[LDA] BaOs4Sb12 skutterudite, neutral Os vacancy, supercell size: 34 atoms: density of states N(E) averaged over approximately EF ± 0.4 eV = 0.477 states/eV per atom